First-principles data

- Cu₇Cd (Fm3̄m), +1.5% uniaxial deformation along [001], cell otherwise fixed: r2SCAN mean distance to the nearest neighbour 2.610 Å, shortest distance from Cd to its first shell of neighbours 2.610 Å, longest distance from Cd to its first shell of neighbours 2.630 Å
- MoZrSeTe₃ (P3m1): optB86b-vdW density of states within about 0.4 eV of the Fermi level 0.374 states/eV per atom
- Nb₄Ir₄Ga₂BiSb (I4̄): PBEsol hole mass (harmonic mean over directions) 0.397 m_e
- Mg₂AuAlTe₄ (I4̄2m): WC (remark: doubtful: it includes the strain energy of another functional's geometry) formation energy -0.51 eV per atom
- Ta₆FeAl₂ (P6̄2m): PBEsol formation energy -0.16 eV per atom
- ZnCl₂, 2D slab: PBEsol electron affinity 3.11 eV
- ordered Hf₀.₅Ti₀.₅Au₄Zn₃ (Cmmm), +2.4% uniaxial deformation along [100], cell otherwise fixed: PBEsol density of states within about 0.4 eV of the Fermi level 0.449 states/eV per atom, energy relative to the unstrained cell 4.683 meV/atom, uniaxial stress, positive in tension 3.963 GPa
- Cu₂ZnGaTe₄ (C2): LDA density of states within about 0.4 eV of the Fermi level 0.438 states/eV per atom